Crystal & Space group & Method & Result \\
\hline
Ca$_{2}$BiScO$_{6}$ & P2$_{1}$/c & Boltzmann equation in the hybrid HSE06 & wave-like tunneling fraction of κ$_{L}$ at 300 K from the Boltzmann transport equation with HSE06 12.97 %; ratio of maximum to minimum directional lattice thermal conductivity at 300 K from the Boltzmann transport equation with HSE06 1.15; lowest principal lattice thermal conductivity (LTC) at 300 K from an HSE06 phonon BTE calculation 3.86 W/m·K; average frequency-normalised phonon broadening at 300 K at the HSE06 level 2.6 %; average κ$_{L}$ at 300 K (HSE06, BTE) 4.08 W/m·K \\
Na$_{4}$SnO$_{4}$ & P$\bar{1}$ & Boltzmann equation in the hybrid HSE06 & wave-like tunneling fraction of κ$_{L}$ at 300 K from the Boltzmann transport equation with HSE06 16.00 %; ratio of maximum to minimum directional lattice thermal conductivity at 300 K from the Boltzmann transport equation with HSE06 1.09; HSE06 lattice thermal conductivity along the least conductive direction at 300 K 2.80 W/m·K; mode-averaged relative phonon linewidth ⟨Γ/ω⟩ (HSE06 + BTE, 300 K) 3.20 %; average κ$_{L}$ at 300 K (HSE06, BTE) 2.87 W/m·K \\